GFN1-xTB (tight binding) run on L12 Ni3Si, shear strain of +6.75% between the [110] and [001] directions finished: lowest optical-branch frequency at the BZ center (negative for an imaginary mode) = -89.37 cm⁻¹
DFT (PBEsol) run on MgSiO3 (C2/m) finished: CBM effective mass = 0.42 m_e
DFT (r2SCAN) run on Zr6NiGa2 (P-62m) (remark: without LO-TO splitting) finished: highest phonon wavenumber at q = 0 (without LO–TO splitting) = 219 cm⁻¹
DFT (r2SCAN) run on Nb6GePt (Pm-3) finished: calculated band gap E_g = 0.00 eV
DFT (PBEsol) run on MgYAu2Cd2 (P-3m1), +1% (0001) biaxial strain finished: V/N = 20.8 Å³ per atom
DFT (PBEsol) run on Ca2AuBi (Immm) finished: calculated band gap E_g = 0.00 eV
DFT-LDA run on CuAu-I-type MnPd, +2% uniaxial strain parallel to [001] finished: net magnetic moment μ = 0.00 μB/atom
DFT (PBEsol) run on Ti2InSb3 (P-4m2) (remark: without LO-TO splitting) finished: highest phonon wavenumber at q = 0 (without LO–TO splitting) = 245 cm⁻¹
DFT (PBEsol) run on 4H-Ge finished: lowest optical-branch frequency at the BZ center (negative for an imaginary mode) = 46.83 cm⁻¹
hybrid DFT (HSE06) run on LiSn2I5 (C2), +2% uniaxial strain along [100] finished: calculated band gap E_g = 1.74 eV
DFT (r2SCAN) run on RbNbO3 (R3m), lattice parameters set to KNbO3 values finished: mean nearest-neighbour distance = 2.070 Å, mean bond length between the Rb site and its 12 nearest neighbours = 2.845 Å
hybrid DFT (HSE06) run on CaSc3N (Pm-3m) finished: lowest optical-branch frequency at the BZ center (negative for an imaginary mode) = 156.5 cm⁻¹